Calculated properties

| compound | symmetry | system | method | (2+/4+) charge transition level above the VBM [eV] | (2+/4+) charge transition level below the CBM [eV] | (+/2+) charge transition level above the VBM [eV] | (+/2+) charge transition level below the CBM [eV] | (0/+) charge transition level above the VBM [eV] | (0/+) charge transition level below the CBM [eV] |
|---|---|---|---|---|---|---|---|---|---|
| Al<sub>3</sub>O<sub>3</sub>N | R-3m | Al-on-N antisite defect | HSE06 | 3.30 | 2.55 | 4.09 | 1.76 | 4.37 | 1.48 |